Calculated properties

the reaction Co(Me-amd)2* → Co(CH3NC(CH3)NCH2)(Me-amd)* + H* on Co/Si-terminated CoSi(100) precovered with 2.6 Me-amd per nm² (1.56 nm² cell, Me-amd: N,N'-dimethylacetamidinate) was studied in r2SCAN+rVV10//rev-vdW-DF2 (remark: the same calculation in rev-vdW-DF2 missed its lab check on clean surfaces' barriers; the surface itself rearranges; the energy of spin polarization is rev-vdW-DF2's; the layer rearranges into a higher form than its reference, and a lower one may exist; any barrier to entering the layer is left out; the slab's lower magnetic state isn't used; may be bound too weakly, as this method favours another spin), where its saddle-point energy with respect to the gaseous reactant equals -0.50 eV.
the reaction Ti(CH3)2Cp2* → Ti(cyclo[CCHCHCHCH])(CH3)2(Cp)* + H* on Si-terminated C54-TiSi2(111) precovered with 5.5 I per nm² (lateral cell area: 1.82 nm²) was studied in RPBE//rev-vdW-DF2 (remark: the surface itself rearranges; the layer rearranges into a higher form than its reference, and a lower one may exist), where its saddle-point energy with respect to the gaseous reactant equals 3.38 eV.